First-principles data

transition-state theory on optB88-vdW//r2SCAN+rVV10 (no better than guessing on published processes) gives the initial uptake of HfCl4 after the inhibitor acetylacetone (enol) (100 Pa; a full layer wherever it stays) on bare TiN(100) surface versus an amorphous SiO2 surface with 4.1 OH per nm² (precursor partial pressure 10 Pa) (remark: r2SCAN+rVV10 missed its lab check on sticking probabilities; first steps on ideal surfaces, not a film's selectivity; one patch of a glass that a learned potential made; the limits are for a further step that takes 1 s or no time; the slab has a lower form; this approach missed its lab check on selectivity; uptake on TiN(100) is rough) a lower limit of log10 of the uptake rate on TiN(100) over that on SiO2 (150 °C) of -18.2, a lower limit of log10 of the uptake rate on TiN(100) over that on SiO2 (250 °C) of -18.0, a lower limit of log10 of the uptake rate on TiN(100) over that on SiO2 (350 °C) of -17.7, a upper limit of log10 of the uptake rate on TiN(100) over that on SiO2 (150 °C) of -10.8, a upper limit of log10 of the uptake rate on TiN(100) over that on SiO2 (250 °C) of -9.7 and a upper limit of log10 of the uptake rate on TiN(100) over that on SiO2 (350 °C) of -8.8.